We ran r²SCAN on r²SCAN+rVV10 geometries on a free-standing (111) film of 5 cation layers cut from cubic P-43m ZrO2 (with 2 H2O taken up on each face per 45 Å² cell) (remark: not checked against measurements; the film left that phase as it relaxed, and what it became depends on the search; sensitive to the arrangement of H) and found that its magnitude of the difference between its faces' vacuum levels is 0.24 eV.